compound  symmetry  method  result
Pb2TiZrO6  P4/mmm  SevenNet-l3i5 (machine-learned potential)  C44 69.07 GPa
Fe2Au3  I4/mmm  EAM (force field)  C44 63.63 GPa
antiperovskite Fe3GaC  -  DFT (PBE)  C44 67.52 GPa; largest local magnetic moment (spin contribution) 1.071 μB; Poisson's ratio (Hill) 0.310; isotropic aggregate V_P 6.675 km/s; polycrystalline transverse sound velocity 3.502 km/s; Debye temperature derived from elastic moduli 530.3 K
ScInN2  R-3m  PET-OMAD-S+D3(BJ) (machine-learned potential)  C44 94.28 GPa; Poisson's ratio (Hill) 0.261; isotropic aggregate V_P 7.248 km/s; polycrystalline transverse sound velocity 4.120 km/s; Debye temperature derived from elastic moduli 603.1 K